{"formula": "clean (111) surface of rhodium", "case": "surface Rh atom (bonded to 9 Rh, and to Cl of the adsorbate; level with the adsorbate-free surface's top heavy atom; one of 3 alike) beside reacted ClF3 (split into Cl (on Rh) and 3 × F (on Rh)), coverage 1.01 per nm²", "xc": "r2SCAN ΔSCF on r2SCAN+rVV10 geometries", "remark": "its lab check passed, but had no case like this; other products may be lower", "Rh 3d5/2 core-electron binding energy (CEBE) from EF on a scale anchored to one measured line [eV]": 306.85, "EB(Rh 3d5/2) − EB(substrate Rh 3d5/2) [eV]": -0.37, "Rh 3d5/2 XPS shift due to initial-state effects, measured from the substrate's own peak [eV]": -0.42, "ΔBE_final(Rh 3d5/2) vs. substrate peak [eV]": 0.05}